{"compound": "Ba₃Sc₂F₁₂", "space_group": "P4/mbm", "method": "r²SCAN", "energy of formation [eV per atom]": -4.3}